## Cs2ZnSn3Se8 (P212121), on the r2SCAN+rVV10 structure
PBEsol-1/2 results
calculated band-gap energy: 1.87 eV
expt.: band gap = 2.12 eV (orthorhombic)